Calculated properties

With DFT-r2SCAN, we obtain for Mg3Rh2PtIn3 in P-62m a states at the Fermi level per eV per atom of its element (Rh 4d) of 0.58, a states at the Fermi level per eV per atom of its element (Pt 5d) of 0.16, a states at the Fermi level per eV per atom of its element (In 5s) of 0.082 and a states at the Fermi level per eV per atom of its element (In 5p) of 0.47. With DFT-r2SCAN, we obtain for Ca3Rh2P2 in Pbcm a states at the Fermi level of 0.22 per eV per atom. With DFT-r2SCAN, we obtain for SrIn in Cmcm a permittivity at 633 nm (ε1) of -5.2 and a permittivity at 633 nm (ε2) of 16. Calculations on Li₂MgSnBr₆ in R3 with r2SCAN+rVV10 yield an energy above hull of 45 meV/atom, a cohesive energy of 3.15 eV/atom, a density of 4.04 g/cm³ and a formation energy with spin-orbit coupling of -1.407 eV/atom. Calculations on La4AgGa in P4/mcc with DFT-r2SCAN yield a width of hyperbolic range of 0.00 eV and a mean interband ε2 from 800 to 2500 nm of 57. Calculations on Rb3CeBi2S6 in C2/m with r2SCAN+rVV10 yield a mean Bader basin volume (Rb) of 27.8 Å³, a mean Bader basin volume (Ce) of 20.7 Å³, a mean Bader basin volume (Bi) of 22.4 Å³ and a mean Bader basin volume (S) of 32.7 Å³. With DFT-r2SCAN, we obtain for Ti8MnAl2 in Immm an electrons per atom (filled shells, Ti 3d) of 2.9, a band centre from the Fermi level (filled shells, Ti 3d) of -1.35 eV, an electrons per atom (filled shells, Mn 3d) of 6.0, a band centre from the Fermi level (filled shells, Mn 3d) of -1.84 eV, an electrons per atom (filled shells, Al 3p) of 2.7 and a band centre from the Fermi level (filled shells, Al 3p) of -2.26 eV. With r2SCAN+rVV10, we obtain for C₁₀H₆CdN₁₂ in I4₁/amd an electron mass (in the ab plane) of 5.5 m_e and an electron mass (along c) of 14 m_e.